DFT results

crystal; symmetry; system; theory; remark; result
α-quartz silicon dioxide; -; Pt interstitial, charge +1, spin 1/2, about C2 symmetry, nucleus: Pt with 2 O at 2.05 Å, part of the defect and with the most spin; r2SCAN on HSE06 geometries; -; net spin on the atom (in its Voronoi cell) 0.764 electrons
the reaction N2* → 2 N* on Ru(0001); -; -; rev-vdW-DF2; not checked against measurements; reaction energy (each species adsorbed separately) -1.69 eV
CH2C(O)CC(CH)O(a) → CH2C(O)CC(C)O(a) + H(a) on the Mo(110) facet; -; -; harmonic transition-state theory on RPBE//rev-vdW-DF2; -; "log10 of the forward rate constant in s⁻¹ (200 °C) 5.0; log10 of the forward rate constant in s⁻¹ (300 °C) 6.3; log10 of the forward rate constant in s⁻¹ (400 °C) 7.3; log10 of the backward rate constant in s⁻¹ (300 °C, per site at unit coverages) 2.8"
the gas-phase reaction Ti(NCO)(OMe)3 → Ti(OMe)3 + NCO; -; -; a collision-limit estimate on PBE0-D3(BJ); not checked against measurements; "log10 of an upper bound on the high-pressure rate constant in s⁻¹ (200 °C) -25.9; log10 of an upper bound on the high-pressure rate constant in s⁻¹ (300 °C) -17.8; log10 of an upper bound on the high-pressure rate constant in s⁻¹ (400 °C) -12.1"
a-InGaZnO4 at a low density of 5.24 g/cm³; -; "Ga atom (neighbours O at 1.85, 1.92, 1.99 and 2.00 Å; H at 1.65 Å; nearest metal In at 3.08 Å; 1.65 Å from the defect) at interstitial H (charge -1; as H on metal; nearest metals Ga at 1.6 Å, In at 2.0 Å, Ga at 2.9 Å, Ga at 3.1 Å and Ga at 3.1 Å)"; HSE06 ΔSCF on r2SCAN geometries; "not checked against measurements; a learned potential made the glass; usually not the lowest form at this charge; without the cell's charged background, about 0.2 eV higher per unit of positive charge"; core-level Ga 2p binding-energy shift (relative to its element's mean in the defect-free film) -0.16 eV
non-crystalline In–Ga–Zn oxide with [In]:[Ga]:[Zn] = 2:1:1; -; "O atom (bonded to 3 In and 1 Zn; 3.95 Å from the defect) at an O vacancy holding one H (charge +1; as H on metal; the missing O was bonded to 2 In and 1 Ga; nearest metals In at 2.1 Å, In at 2.4 Å, Zn at 2.6 Å, Ga at 2.7 Å and Zn at 3.1 Å)"; LAK on r2SCAN geometries; "such values missed their lab check; a learned potential made the glass"; quadrupole coupling C_Q of ¹⁷O -2.31 MHz
H/Si(100)-(2×1) (two H per dimer, one on each atom); -; recoil ejection of SiH from the surface, kick 25° from the outward normal at a random open azimuth to the group SiH as a whole, which has 3 Si-Si bonds to the surface and whose Si lies 1.39 Å below the highest atom, 1.18 nm² cell at 0 K; DFT-r2SCAN; -; "mean length of its Si-Si bonds to the surface (before the kick) 2.38 Å; Si-H bond length within the group (before the kick) 1.49 Å; total Bader charge of the group (before the kick) -0.01 e"
bixbyite indium(III) oxide; Ia-3; Li-for-In substitution, on the In site with 6 O neighbours at a mean 2.19 Å, net spin 1 μB at charge -1 and 0 μB at charge -2; r2SCAN + one-dimensional multiphonon theory with HSE06 coupling; "one charge is never the lowest (negative U); the host also self-traps holes; from an extrapolated curve; near or past the s-wave limit, so it only shows fast capture; such values missed their lab check badly, and real capture can be far faster"; direct multiphonon capture cross-section at 300 K (hole capture at charge -2) 7.6e-14 cm²
elementary step CH3CHO* + O* → CH3CO* + OH* on W(110); -; -; rev-vdW-DF2; not checked against measurements; reaction energy (each species adsorbed separately) 0.60 eV
reaction Cu(Me-amd)* + H* → Cu* + HMe-amd* on Cu(111); -; HMe-amd: N,N'-dimethylacetamidine, Me-amd: N,N'-dimethylacetamidinate; harmonic transition-state theory on RPBE//rev-vdW-DF2; "the saddle is only one stage's, and another may be higher; DFT didn't follow the whole path"; "log10 of the forward rate constant in s⁻¹ (200 °C, per site at unit coverages) 6.8; log10 of the forward rate constant in s⁻¹ (300 °C, per site at unit coverages) 8.1; log10 of the forward rate constant in s⁻¹ (400 °C, per site at unit coverages) 8.9; log10 of the backward rate constant in s⁻¹ (300 °C, per site at unit coverages) 5.2"
electron-induced heterolytic cleavage CF2ICF2I → CF2ICFI⁺ + F⁻ in the gas phase; -; parent molecule: tetrafluoro-1,2-diiodoethane; ωB97M-V//ωB97X-D3(BJ); not checked against measurements; thermochemical threshold energy at 0 K 9.61 eV
arsenic-doped 4H-SiC (P6_3mc) containing 1.3×10²¹ cm⁻³ of substitutional As_Si (2.78% of that sublattice); -; periodic array of neutral dopants, site beside 4 C (quasi-cubic), at the undoped r2SCAN lattice, site symmetry 3m, no spin-orbit coupling; HSE06 on r2SCAN geometries; "not checked against measurements; another form is close in energy, and other methods may prefer it"; "shift of the valence band edge on doping (aligned at the host's cores) -0.042 eV; spectral weight kept by the valence band edge 99 %; share of the valence band edge on As 0.4 %; shift of the conduction band edge on doping (aligned at the host's cores) -0.092 eV; spectral weight kept by the conduction band edge 99 %; share of the conduction band edge on As 3.4 %"